Formula; Symmetry; Method; Remark; Formation energy [eV/atom]; measured
Nb₃W₃Mo₃MnFe₂; Imm2, #44; HSE06 hybrid DFT; doubtful; 0.1; -
Mn₂Sb; P4/nmm, #129; r2SCAN meta-GGA; "not the ground state; doubtful"; -0.1; formation enthalpy = -7.8 kcal/mol (298 K)
Pd3Al; I4/mcm; r2SCAN meta-GGA; -; -0.6; -
FeInF₆; R-3, #148; DFT-LDA; "not the ground state; doubtful: it includes the strain energy of another functional's geometry"; -2.4; -
NiAu₂Zn; Pmmm, #47; DFT-LDA; doubtful: it includes the strain energy of another functional's geometry; -0.1; -
BaPtAl3; I4mm; MACE-MPA-0 (machine-learned potential); -; -0.6; -
As2OSe2; C2/m; rSCAN; doubtful: it includes the strain energy of another functional's geometry; -0.4; -
Ti₃MoCu₂; P-3m1, #164; HSE06 hybrid DFT; doubtful: it includes the strain energy of another functional's geometry; 0.0; -
ScCu₂GaO₄; P-3m1, #164; r2SCAN meta-GGA; -; -2.0; -
SnHg₂Zn₂Te₅; R3m, #160; DFT-LDA; doubtful: it includes the strain energy of another functional's geometry; -0.1; -
InAlB₂SbP₃; Pmm2, #25; r2SCAN meta-GGA; -; 0.0; -
CsMnSe₂; I-4m2, #119; DFT (PBEsol); -; -0.6; -
Sr₂Ni₂In₃Sn₃; C2, #5; MACE-MPA-0 (machine-learned potential); -; -0.4; -
Sc₂Ti₃N₄; P-3m1, #164; r2SCAN meta-GGA; -; -1.9; -
La₂RuAlO₆; R-3, #148; r2SCAN meta-GGA; -; -3.0; -
H₃OBr; R3m, #160; r²SCAN+D3(BJ); -; -0.9; -